First-principles data

| crystal | symmetry | system | functional | remark | top zone-centre optical mode [cm⁻¹] |
|---|---|---|---|---|---|
| Cu2ZrP2 | P-3m1 | on the lattice of Cu2ZrAs2 | SOGGA11 | without LO-TO splitting | 285 |